DFT results

Compound	Space group	Method	Birefringence	Refractive index	experiment
CCaI3NS	P-1, No. 2	r2SCAN, of the electrons alone	1.230	2.288	-
sillimanite (Al2O5Si)	Pnma, No. 62	HSE06, of the electrons alone, at long wavelengths	0.019	1.641	size of the birefringence = 0.021 (sillimanite, single crystal, visible), refractive index = 1.66 (sillimanite, at 589 nm, average over directions)
Li3BN2	P42/mnm	HSE06, of the electrons alone, at long wavelengths	0.063	1.893	-
AsBa3N	P6_3/mmc, No. 194	r2SCAN, of the electrons alone	0.122	2.995	-
Be2F6KNa	P1, No. 1	r2SCAN, of the electrons alone, at long wavelengths	0.007	1.327	-
Ca2Cs2F7K	I4/mmm, No. 139	HSE06, of the electrons alone, at long wavelengths	0.001	1.438	-
AuKMoO4	C2/c, No. 15	r2SCAN, of the electrons alone, at long wavelengths	0.246	1.863	-